r²SCAN predicts that C6Cs2N9Na (P63/m, No. 176) has a modulus of rigidity of 6.4 GPa, a Young's modulus (Y) of 16.9 GPa, a Poisson's ratio of 0.33, a mass density of 2.58 g/cm3, an inverse volume compressibility of 15.2 GPa and a universal anisotropy index A^U of 1.8.
r²SCAN predicts that Ca2Ga3Sn (Cm) has a modulus of rigidity of 27.4 GPa, a Young's modulus (Y) of 69.7 GPa, a Poisson's ratio of 0.27, a mass density of 4.94 g/cm3, an inverse volume compressibility of 51.1 GPa and a universal anisotropy index A^U of 0.41.
r²SCAN predicts that WCrP (Pnma) has a modulus of rigidity of 105 GPa, a Young's modulus (Y) of 275 GPa, a Poisson's ratio of 0.31, a mass density of 11.6 g/cm3, an inverse volume compressibility of 245 GPa and a universal anisotropy index A^U of 1.4.
r²SCAN predicts that NbRhIr2 intermetallic (P4/mmm, No. 123) has a modulus of rigidity of 199 GPa, a Young's modulus (Y) of 494 GPa, a Poisson's ratio of 0.24, a mass density of 16.4 g/cm3, an inverse volume compressibility of 317 GPa and a universal anisotropy index A^U of 0.27.
r²SCAN gives Y2NiIr3P4 (P-4m2) a modulus of rigidity of 52.9 GPa, a Young's modulus (Y) of 145 GPa, a Poisson's ratio of 0.37, a mass density of 9.83 g/cm3, an inverse volume compressibility of 184 GPa and a universal anisotropy index A^U of 0.53.
r²SCAN gives Sr2Zn2Al intermetallic (Immm, No. 71) a modulus of rigidity of 20.9 GPa, a Young's modulus (Y) of 51.9 GPa, a Poisson's ratio of 0.24, a mass density of 4.18 g/cm3, an inverse volume compressibility of 30.7 GPa and a universal anisotropy index A^U of 2.5.
r²SCAN gives La3Pd3Ge (lanthanum palladium germanide) (Imm2, No. 44) a modulus of rigidity of 18.1 GPa, a Young's modulus (Y) of 50.0 GPa, a Poisson's ratio of 0.38, a mass density of 7.73 g/cm3, an inverse volume compressibility of 72.1 GPa and a universal anisotropy index A^U of 0.40.
r2SCAN+rVV10 gives BaSrPdZn intermetallic (R3m, No. 160) a modulus of rigidity of 8.5 GPa, a Young's modulus (Y) of 22.8 GPa, a Poisson's ratio of 0.34, a mass density of 4.72 g/cm3, an inverse volume compressibility of 22.5 GPa and a universal anisotropy index A^U of 2.0.
r²SCAN gives V2Ni9Sb (vanadium nickel antimonide) (P4/mmm, No. 123) a modulus of rigidity of 85.9 GPa, a Young's modulus (Y) of 227 GPa, a Poisson's ratio of 0.32, a mass density of 9.05 g/cm3, an inverse volume compressibility of 210 GPa and a universal anisotropy index A^U of 0.34.
r²SCAN gives MgAg4As2 (magnesium silver arsenide) (R-3m, No. 166) a modulus of rigidity of 6.0 GPa, a Young's modulus (Y) of 17.5 GPa, a Poisson's ratio of 0.46, a mass density of 7.78 g/cm3, an inverse volume compressibility of 72.9 GPa and a universal anisotropy index A^U of 27.
r2SCAN+rVV10 gives C8H20S2Si2 (P-1, No. 2) a modulus of rigidity of 3.9 GPa, a Young's modulus (Y) of 10.1 GPa, a Poisson's ratio of 0.31, a mass density of 1.24 g/cm3, an inverse volume compressibility of 8.7 GPa and a universal anisotropy index A^U of 4.8.
r²SCAN predicts that AcHLiN (P4/nmm, No. 129) has a modulus of rigidity of 45.4 GPa, a Young's modulus (Y) of 112 GPa, a Poisson's ratio of 0.23, a mass density of 7.17 g/cm3, an inverse volume compressibility of 68.7 GPa and a universal anisotropy index A^U of 0.52.
r2SCAN+U gives As2BaCrO8 (C2/m, No. 12) a modulus of rigidity of 42.7 GPa, a Young's modulus (Y) of 105 GPa, a Poisson's ratio of 0.23, a mass density of 4.58 g/cm3, an inverse volume compressibility of 56.3 GPa and a universal anisotropy index A^U of 0.72.
r²SCAN gives W3Al4Ge2 (C2) a modulus of rigidity of 108 GPa, a Young's modulus (Y) of 272 GPa, a Poisson's ratio of 0.25, a mass density of 9.90 g/cm3, an inverse volume compressibility of 182 GPa and a universal anisotropy index A^U of 0.68.
r²SCAN gives Ti3WMn2 intermetallic (P4/mmm, No. 123) a modulus of rigidity of 53.1 GPa, a Young's modulus (Y) of 136 GPa, a Poisson's ratio of 0.28, a mass density of 7.83 g/cm3, an inverse volume compressibility of 104 GPa and a universal anisotropy index A^U of 0.23.
r²SCAN predicts that La5Ni2Sn intermetallic (I4/mcm, No. 140) has a modulus of rigidity of 6.2 GPa, a Young's modulus (Y) of 17.7 GPa, a Poisson's ratio of 0.44, a mass density of 6.79 g/cm3, an inverse volume compressibility of 47.0 GPa and a universal anisotropy index A^U of 4.8.